crystal & theory & remark & result & experimental value \\
\hline
gallium nitride covered by Hf$_{0.4}$Ge$_{0.6}$O$_{2}$ & r²SCAN with hybrid band edges & a learned potential made the glass; this method failed a lab check: barrier for electrons & electron barrier 1.222 eV & - \\
platinum silicide/silicon (110) stack, with W segregated at the interface & r²SCAN with HSE06 band edges & this method failed its lab check & electron barrier 0.70 eV; hole barrier 0.42 eV & - \\
ScSi on ZnSe(001) & r²SCAN with HSE06 band edges & this method failed a lab check: a barrier's change between two contacts on one III–V crystal; this method failed a lab check: a barrier's change between two nitrides or other such compounds on Si or Ge & electron barrier 0.70 eV; hole barrier 1.59 eV & - \\
tantalum nitride (10-10) [P-6m2] contact to zinc germanium arsenide (100) & r²SCAN+rVV10 with HSE06 band edges & this method failed a lab check: a barrier's change between two metals on one substrate & electron barrier 1.11 eV; hole barrier -0.09 eV & - \\
tantalum disilicide/silicon (001) stack, with O segregated at the interface & r²SCAN with HSE06 band edges & this method failed its lab check & electron barrier 0.58 eV; hole barrier 0.54 eV & - \\
Cd(0001) on ZrO2(210) (polar orthorhombic hafnia structure) & r²SCAN+rVV10 with HSE06 band edges & - & electron barrier 1.80 eV & - \\
zirconium disilicide/silicon (110) stack & r²SCAN with HSE06 band edges & this method failed its lab check & electron barrier 0.50 eV; hole barrier 0.62 eV & ZrSi2 on Si: Schottky barrier for electrons 0.55 eV, Schottky barrier for holes 0.55 eV (p-type Si) \\
film of potassium (110) on hafnium oxide (−111) (baddeleyite structure) & r²SCAN+rVV10 with HSE06 band edges & - & electron barrier 0.68 eV & - \\